a-InGaZnO₄ at a low density of 4.75 g/cm³, Ga atom (bonded to 4 O; 3.01 Å from the defect) at an O vacancy holding two H (charge 0; as two H on metals; the missing O was bonded to 2 In, 1 Ga and 1 Zn; nearest metals In at 2.0 Å, Ga at 2.3 Å, In at 2.5 Å, Zn at 2.5 Å and Zn at 3.4 Å) by DFT-r2SCAN (remark: not checked against measurements; a learned potential made the glass; with the core hole its sign may differ) → initial-state Ga 1s core-level binding energy shift relative to the Ga average in the defect-free film 0.25 eV, defect-induced initial-state shift in the Ga 1s binding energy of the same atom 0.01 eV